When AlInNb2O8 (space group Cm) is calculated with PBEsol, the mean electronic dielectric constant ε∞ is 4.349 and the long-wavelength index of refraction (isotropic average) is 2.085.